First-principles data

With hybrid DFT (HSE06), we obtain for interstitial O atom in a TiN(001)/amorphous HfO2/TiN(001) structure with 5.2 O/nm² added (at interface 2, 9.4 Å from the electrode's outer plane, in amorphous HfO2, 8.6×10¹³ per cm²) (remark: one site in one model) a defect charge q for the Fermi level at that of the electrode of -2 e, a Bader charge transfer from defect to electrode, in electrons gained by the electrode of -0.64, a shortest bond length of the O atom, to Hf of 2.12 Å and a net Bader charge of the O atom of -1.36 e.